First-principles data

Calculations on HfZr2TiO8 in C2/m with HSE06 yield a lattice constant a of 9.529 Å, a unit cell dimension b of 6.342 Å and a c-axis lattice parameter of 4.792 Å. Calculations on the Hf_W defect in WMo5Co7 in R3m, #160 (1 in 4) with PBEsol yield a lattice constant a of 4.700 Å, a c-axis lattice parameter of 25.21 Å, a mean distance between the dopant and its 16 nearest neighbours of 2.803 Å and a volume change per atom of 0.636 %. Calculations on Y2Ni4AlSi3 in C222 with r2SCAN yield a lattice constant a of 5.575 Å, a unit cell dimension b of 5.588 Å and a c-axis lattice parameter of 9.618 Å. Calculations on the Pb_Si defect in Pd5Si in Cmcm, #63 (1 in 6) with r2SCAN yield a lattice constant a of 2.936 Å, a unit cell dimension b of 15.77 Å, a c-axis lattice parameter of 7.758 Å, a mean distance between the dopant and its 8 nearest neighbours of 2.682 Å and a volume change per atom of 2.535 %. With r2SCAN, we obtain for the O_N defect (next to 5 Ti and 1 V) in Ti5VC3N3 in Pm, #6 (1 in 6) a lattice constant a of 4.255 Å, a unit cell dimension b of 4.244 Å, a c-axis lattice parameter of 6.756 Å, a mean distance between the dopant and its 6 nearest neighbours of 2.216 Å and a volume change per atom of 0.341 %. Calculations on Ni6Ga8Al in R-3 with r2SCAN yield a lattice constant a of 6.965 Å, a c-axis lattice parameter of 14.52 Å, a crystal density of 7.651 g/cm^3, a mean nearest-neighbour distance of 2.418 Å and a shortest interatomic distance of 2.418 Å. With r2SCAN, we obtain for the N_O defect in MgH4O2At2 in C2/m, #12 (1 in 8) a lattice constant a of 8.655 Å, a unit cell dimension b of 9.414 Å, a c-axis lattice parameter of 4.348 Å, a mean distance between the dopant and its 2 nearest neighbours of 1.025 Å and a volume change per atom of 0.530 %. Calculations on ordered Cd0.5Hg0.5S0.25Se0.75 in P3m1, #156 with r2SCAN yield a lattice constant a of 4.314 Å and a c-axis lattice parameter of 14.06 Å. With r2SCAN, we obtain for NbIr2 in P-1 a lattice constant a of 3.960 Å, a unit cell dimension b of 4.816 Å, a c-axis lattice parameter of 5.523 Å, a crystal density of 17.19 g/cm^3, a mean nearest-neighbour distance of 2.717 Å and an average nearest-neighbor distance around Nb (CN = 12) of 2.809 Å. With r2SCAN, we obtain for the Au_Ni defect (next to 2 Co, 3 Ni and 6 Si) in Co3Ni3Si4 in Pmm2, #25 (1 in 12) a lattice constant a of 3.801 Å, a unit cell dimension b of 4.793 Å, a c-axis lattice parameter of 6.561 Å, a mean distance between the dopant and its 11 nearest neighbours of 2.621 Å and a volume change per atom of 1.711 %. Calculations on a substitutional vanadium impurity at the tungsten site (site 3 of 3) in W5Mo in P4/mmm, #123 (1 in 20) with r2SCAN yield a lattice constant a of 3.159 Å, a c-axis lattice parameter of 9.472 Å, a mean distance between the dopant and its 8 nearest neighbours of 2.721 Å and a volume change per atom of -0.674 %. Calculations on In6TeS2Se3 in Cm with r²SCAN+D3(BJ) yield a lattice constant a of 17.12 Å, a unit cell dimension b of 4.029 Å and a c-axis lattice parameter of 12.73 Å. With HSE06, we obtain for the Pd_Al defect in orthorhombic YAlO3 (1 in 8) a lattice constant a of 5.428 Å, a unit cell dimension b of 7.372 Å, a c-axis lattice parameter of 5.193 Å, a mean distance between the dopant and its 6 nearest neighbours of 2.050 Å and a volume change per atom of 2.565 %. With r2SCAN, we obtain for the Cd_Ca defect in ordered Ba0.5Ca0.5FeO3 in P4/mmm, #123 (1 in 4) a lattice constant a of 3.860 Å, a c-axis lattice parameter of 7.640 Å, a mean distance between the dopant and its 12 nearest neighbours of 2.682 Å and a volume change per atom of -0.115 %. Calculations on RuPdNi2B2 in Fmm2, #42 with r2SCAN yield a lattice constant a of 4.492 Å, a unit cell dimension b of 7.341 Å, a c-axis lattice parameter of 7.354 Å, a crystal density of 9.490 g/cm^3, a mean nearest-neighbour distance of 2.202 Å and an average nearest-neighbor distance around Ru (CN = 15) of 2.586 Å. Calculations on the Zr_Nb defect (site 3 of 3) in BaNb7O9 in P4/mmm, #123 (1 in 14) with r2SCAN yield a lattice constant a of 4.211 Å, a c-axis lattice parameter of 12.48 Å, a mean distance between the dopant and its 4 nearest neighbours of 2.159 Å and a volume change per atom of 0.759 %.